DFT results

Compound & System & Theory & Remark & Isotropic ²⁹Si hyperfine parameter A_iso [MHz] & Anisotropic ²⁹Si hyperfine constant b (A∥ = a + 2b) [MHz] \\
\hline
Si & niobium interstitial (Nb_{i}), charge +2, spin 3/2, about Td symmetry, nucleus: Si with 4 Si at 2.35 to 2.44 Å and 1 Nb at 2.79 Å, 2.79 Å from the atom with the most spin, mean of 6 alike & r2SCAN on HSE06 geometries & sensitive to the k-mesh; the isotropic part lacks core polarization & -4.71 & -4.61 \\